| Crystal | System | Functional | Remark | Core-level O 1s binding-energy shift (relative to its element's mean in the defect-free film) [eV] |
|---|---|---|---|---|
| underdense amorphous InGaZnO4 of density 5.53 g/cm³ | O atom (neighbours Ga at 1.80 Å (which has 4 O), Zn at 1.91 Å (4 O), Zn at 2.01 Å (4 O), Zn at 2.33 Å (4 O); 2.69 Å from the defect) at interstitial H (charge -1; as H on metal; nearest metals Zn at 1.7 Å, Zn at 1.9 Å, Zn at 2.1 Å, Ga at 2.7 Å and Zn at 2.7 Å) | HSE06 ΔSCF on r²SCAN geometries | not checked against measurements; a learned potential made the glass; usually not the lowest form at this charge; without the cell's charged background, about 0.2 eV higher per unit of positive charge | -0.45 |